Q: What does MACE-MPA-0 (machine-learned potential) give for Pb2 Rh6 Sn1 Ti3 (space group Immm, no. 71)?
A: The wavenumber of the lowest-lying optical phonon at the Brillouin zone centre (negative if imaginary) is 69.95 1/cm.

Task: estimate the hybrid DFT (HSE06) result for Ba1 Co1 Sn3 (space group I4mm, no. 107) (strained +3.6% in shear between [110] and [001]).
Answer: N(E) within ~0.2 eV of EF 0.340 states/eV per atom